Simulation summary

crystal  space group  functional  remark  formation energy [eV/atom]  expt.
PbZnSe2  P63mc  DFT (PBEsol)  -  -0.4  -
Sm2CoPtO6  No. 14  PBE+U  -  -2.6  -
hexagonal GeSb4Te7  -  rev-vdW-DF2  -  -0.1  formation enthalpy = -135.32 kJ/mol (layered tetradymite-like, 298 K, silver-saturated, extrapolated from 455-505 K, EMF of galvanic cells)
Cd2PbGeAs4  No. 82  DFT-LDA  doubtful: it includes the strain energy of another functional's geometry  0.0  -
Cd3Zn4O7  Imm2  SevenNet-0 (machine-learned potential)  -  -1.3  -
TaOTe  No. 31  DFT (PBE)  doubtful: it includes the strain energy of another functional's geometry  -1.1  -
HfGeSi2O8  No. 119  SevenNet-0 (machine-learned potential)  -  -2.5  -
InI3O9  P63  SevenNet-0 (machine-learned potential)  -  -0.7  -